DFT results

MoRu₂Ti (P4/mmm), (100)-plane biaxial strain: -1.6% | PET-MAD-S 1.6 (machine-learned potential) | volume 14 Å³ per atom
AuCa₂Pt (Amm2), uniaxially strained by +2.4% along [100], zero transverse strain | CHGNet 0.3.0 (machine-learned potential) | wavenumber of the lowest-lying optical phonon at the Brillouin zone centre (negative if imaginary) 42.89 1/cm
Cl₅FK₂Tc (I4mm) | DFT (PBEsol) | volume 24 Å³ per atom
O₈Ti₃V (C222), (100)-plane biaxial strain: -2.25% | DFT (r2SCAN) (remark: doubtful: the cells may be in different spin or electronic states, so their differences needn't come from the stated change) | average DOS within approximately ±0.4 eV of the Fermi level 0.229 states/eV per atom | spin polarisation in the vicinity of the Fermi level 98.49 % | largest on-site spin moment 0.945 μB | strain energy 14.97 meV per atom